First-principles data

According to r²SCAN+rVV10, C10H12FeN6O2PdS4 (No. 2) has an electron m* at 8° relative to [1−10] of 0.43 mₑ, a conduction-band effective mass at 4° from the c axis of 0.91 mₑ and an electron m* at 13° relative to [110] of 4.5 mₑ.
According to r²SCAN+rVV10, C12H16CaCl2N4O4 (C2/c) has a me*[001] of 7.1 mₑ and an effective electron mass in the b direction of 18 mₑ.
At the r2SCAN level, Mg2PSe (No. 8) shows a conduction-band effective mass along the [101] axis of 0.20 mₑ, an effective electron mass in the b direction of 0.30 mₑ and an electron m* at 22° relative to the a axis of 0.60 mₑ.
At the r²SCAN+rVV10 level, C6H7N3OS (No. 2) shows an electron m* at 15° relative to [1−1−1] of 3.9 mₑ, an electron m* at 14° relative to [111] of 6.8 mₑ and an electron m* at 6° relative to [01−1] of 36 mₑ.
At the r2SCAN level, Ba3AgSbO6 (No. 167) shows an effective mass of conduction electrons within the a–b plane of 0.47 mₑ and a me*[001] of 0.32 mₑ.
According to r²SCAN+U, Mg14ZnFeO16 (No. 47) has an effective electron mass in the b direction of 0.40 mₑ, an electron effective mass along a of 0.41 mₑ and a me*[001] of 0.43 mₑ.
According to r²SCAN+rVV10, Na3Tm2BiSe6 (C2/m) has an electron m* at 7° relative to [101] of 0.61 mₑ, an effective electron mass in the b direction of 0.71 mₑ and an electron m* at 8° relative to [10−1] of 1.0 mₑ.
At the r²SCAN+rVV10 level, K2Y2ZrS6 (C2/m) shows an effective electron mass in the b direction of 0.51 mₑ, an electron mass in a direction 2° away from the perpendicular to the b–c plane of 0.82 mₑ and a conduction-band effective mass at 2° from the c axis of 1.6 mₑ.
According to r2SCAN, SrCaSi2P4 (No. 82) has an effective mass of conduction electrons within the a–b plane of 0.72 mₑ and a me*[001] of 0.79 mₑ.
According to r²SCAN+rVV10, PtP2S6 (No. 5) has an electron m* at 2° relative to the a axis of 0.75 mₑ, an effective electron mass in the b direction of 1.1 mₑ and a me* (2° from c*) of 1.5 mₑ.
At the r²SCAN+rVV10 level, TlYSe2 (No. 166) shows an effective mass of conduction electrons within the a–b plane of 0.57 mₑ and a me*[001] of 3.4 mₑ.
According to r²SCAN+rVV10, Rb4GeTcS6 (No. 1) has a me* (11° from c*) of 6.2 mₑ, an electron effective mass me* (11° off the b-axis) of 13 mₑ and an electron mass in a direction 12° away from the perpendicular to the b–c plane of 15 mₑ.
According to r²SCAN+rVV10, LiPb2Br4Cl (No. 12) has a conduction-band effective mass at 14° from the c axis of 0.54 mₑ and an effective electron mass m*e (⊥ to that direction) of 0.33 mₑ.
At the r²SCAN+U level, Mn(PO4)F (No. 2) shows an electron m* at 2° relative to [111] of 0.64 mₑ, an electron m* at 15° relative to [10−1] of 13 mₑ and an electron m* at 19° relative to [1−10] of 27 mₑ.
At the r²SCAN+U level, La2CoRuO6 (No. 14) shows a me* (9° from c*) of 3.4 mₑ, an effective electron mass in the b direction of 6.0 mₑ and an electron m* at 9° relative to the a axis of 9.6 mₑ.
According to r2SCAN, monoclinic YO(OH) has an effective electron mass in the b direction of 0.43 mₑ, an electron mass in a direction 13° away from the perpendicular to the b–c plane of 0.53 mₑ and a conduction-band effective mass at 13° from the c axis of 0.65 mₑ.
According to r2SCAN, GaPaMoO6 (No. 102) has an effective mass of conduction electrons within the a–b plane of 11 mₑ and a me*[001] of 15 mₑ.
According to r2SCAN, Pr3Si2S8Cl (No. 15) has a me* (4° from c*) of 1.4 mₑ, an effective electron mass in the b direction of 1.8 mₑ and an electron m* at 4° relative to the a axis of 2.4 mₑ.
At the r²SCAN+rVV10 level, Tl3Bi3NpS8 (R-3m) shows an effective mass of conduction electrons within the a–b plane of 0.24 mₑ and a me*[001] of 0.23 mₑ.
At the r²SCAN+U+rVV10 level, TlBiMn2Cl8 (No. 2) shows an electron m* at 2° relative to [1−10] of 1.0 mₑ, an electron m* at 8° relative to [11−1] of 9.6 mₑ and an electron m* at 13° relative to [111] of 16 mₑ.
At the r²SCAN+rVV10 level, ZnPdBr6 (No. 12) shows a me* (12° from c*) of 0.23 mₑ, an effective electron mass in the b direction of 0.30 mₑ and an electron m* at 12° relative to the a axis of 10 mₑ.
At the r²SCAN+U level, Al2VO5 (No. 63) shows an electron effective mass along a of 1.5 mₑ, a me*[001] of 3.3 mₑ and an effective electron mass in the b direction of 4.2 mₑ.
According to r²SCAN+rVV10, Na3AlSb2 (No. 72) has an electron effective mass along a of 0.43 mₑ, a me*[001] of 0.62 mₑ and an effective electron mass in the b direction of 0.64 mₑ.
At the r²SCAN+U level, Sr3Ca5Mn7TiO24 (No. 8) shows a me*[001] of 0.35 mₑ, an electron effective mass along a of 0.67 mₑ and an effective electron mass in the b direction of 0.67 mₑ.